First-principles data

Compound, Space group, System, Theory, Remark, Result, measured
CdMnCl4, -, "two-dimensional (2D) nanosheet, uniaxial strain ε_yy = -1%, y in-plane and ⊥ shortest lattice vector", PBEsol, -, in-plane transverse strain 0.330 %, -
tantalum dioxide chloride (TaO2Cl), P4/mmm, -, PBE, doubtful, electron effective mass 0.42 m₀, -
Zr3Ge3N8, Imm2, "uniaxial [001] strain of +2%, laterally clamped", MACE-MPA-0 (machine-learned potential), -, strain-induced change in total energy 2.641 meV/atom; uniaxial stress (tension positive) 3.279 GPa, -
VW3MoC4N, Cm, +0.75% uniaxial deformation along [100], r2SCAN, -, mean atomic volume 10.2 A^3/atom, -
TiNbO4, I-4m2, under biaxial strain of +0.8% in the (001) plane, PBEsol, -, magnetic moment 0.10 μ_B/atom, -
MgZrO3, Pnma, -, MACE-MPA-0 (machine-learned potential), -, mean atomic volume 11.9 A^3/atom, -
rhombohedral barium metatitanate, -, +1% uniaxial deformation along [0001], HSE06, -, calculated minimum direct band gap 4.588 eV, "unstrained BaTiO3 (tetragonal, P4mm): smallest direct gap 3.13 eV (single crystal, 298 K, from k^2 extrapolation, optical absorption edge)"
ordered MgS0.875Se0.125, P3m1, -, AM05, -, calculated band-gap energy 2.62 eV, -
MgTlGe, P63mc, -, PBEsol, -, mean atomic volume 24.5 A^3/atom, -
LiLa2FeO6, R-3, under biaxial strain of +1.2% in the (0001) plane, HSE06, "doubtful: the step to a band edge, which was taken from another method's bands, may not hold here", calculated band-gap energy 2.53 eV, -
KScHf2O6, Amm2, -, r2SCAN, doubtful: it includes the strain energy of another functional's geometry, ΔH_f -3.44 eV/atom, -
RuCo2NiSi8, Pmmm, -, r2SCAN, -, cell parameter a 3.754 Å; length of lattice vector b 5.563 Å; cell length c 7.570 Å; crystallographic density D_x 5.276 g/cc; average nearest-neighbor distance 2.315 Å; shortest Ru–neighbor distance in the first coordination shell 2.421 Å, -
SrInGe, Pnma, "uniaxial [100] strain of +3%, laterally clamped", PBE, -, DOS within ~0.4 eV of E_F 0.366 states/eV per atom; strain-induced change in total energy 5.239 meV/atom; uniaxial stress (tension positive) 1.865 GPa, -
WSi, P-6m2, -, RPBE, -, DOS within ~0.2 eV of E_F 0.332 states/eV per atom; mean magnitude of the group velocity on the Fermi surface 4.831 10⁵ m/s, -
Nb3CN2, Pmmn, under biaxial strain of -2% in the (001) plane, PBE, -, mean atomic volume 10.7 A^3/atom, -
GaAlNP, P3m1, under biaxial strain of +1.6% in the (0001) plane, SevenNet-l3i5 (machine-learned potential), -, "strain-induced change in total energy 3.653 meV/atom; average in-plane normal stress (+ tensile, − compressive) 2.397 GPa", -